Computed values

r²SCAN+rVV10 run on amorphous MgAl2O4, reaction Mg-O + H2O → Mg-OH + H-O of one molecule with one Mg-O bond, at one 1.97 Å bond picked for a low transition state, with the attacked Mg bonded to 5 O, and the leaving O to 1 Al and 2 Mg at angles of 94° and 137° to the bond, in the product (remark: a learned potential made the glass; other bonds change too; the molecule falls apart with no barrier; the attacked bond doesn't fully break) finished: distance from the attacked Mg to the leaving O = 2.07 Å, distance from the attacked Mg to the molecule's O = 2.15 Å, distance from the molecule's O to the transferred H = 1.50 Å, distance from the leaving O to the transferred H = 1.01 Å
r²SCAN+rVV10 run on amorphous MgSiO3, reaction Mg-O + H2O → Mg-OH + H-O of one molecule with one Mg-O bond, at one 3.04 Å bond picked as typical, with the attacked Mg bonded to 5 O, and the leaving O to 2 Si at angles of 77° and 149° to the bond, in the product (remark: a learned potential made the glass; other bonds change too; the attacked bond doesn't fully break) finished: distance from the attacked Mg to the leaving O = 2.95 Å, distance from the attacked Mg to the molecule's O = 1.97 Å, distance from the molecule's O to the transferred H = 3.20 Å, distance from the leaving O to the transferred H = 1.00 Å